Simulation summary

cubic Tb4Rh7Sb6 (terbium rhodium antimonide) [Im-3m, No. 229] was studied in r2SCAN, where its formation energy equals -0.97 eV per atom.
orthorhombic DyYS2Br2 [Pmm2, No. 25] was studied in r2SCAN+rVV10, where its formation energy equals -2.31 eV per atom.
Within r2SCAN+rVV10, monoclinic Cs2GeS4 [C2/m, No. 12] is found to have a formation energy of -1.01 eV per atom.
tetragonal ScMg4Ag5 intermetallic [P4/mmm, No. 123] was studied in r2SCAN, where its formation energy equals -0.22 eV per atom.